Calculated properties

formula; space group; system; functional; remark; result; experiment
YPtCd; I4mm; -; DFT-PBEsol; -; elastic Debye temperature 217.4 K; -
Si4Ge3C; P-43m; neutral C-on-Si antisite, 64-atom cell, from the pure elements; DFT-PBEsol; -; formation energy 2.48 eV; -
Pr₂O₃; P3̄m1, no. 164; -; SevenNet-0 (machine-learned potential); -; formation energy -3.33 eV/atom; formation enthalpy = -1820 kJ/mol, or -3.78 eV/atom (A-type hexagonal, 298 K)
K3P; P63/mmc; (0001) surface, 20.3 Å film; PBE+D3; -; calculated smallest direct gap 0.331 eV; -
Ga2SeS; Cm; sheet, 1 layer; PBE+D3(BJ); -; electron affinity 3.79 eV; -
ordered Ga₀.₈Al₀.₂As; R3m, no. 160; Ga-site In (site 1 of 4), 1 in 12; DFT-PBE; doubtful; substitution energy 0.30 eV; -
ordered AlP₀.₄As₀.₆; Imm2, no. 44; -; PET-OMat-S (machine-learned potential); -; formation energy -0.54 eV/atom; -
CuAl2-type CrSb2; I4/mcm; (101) surface, 6.5 Å film; DFT (LDA); -; "density of states within about 0.2 eV of the Fermi level 0.861 states/eV per atom; spin polarisation near the Fermi level 20.04 %; largest spin moment on one atom 2.800 μB"; -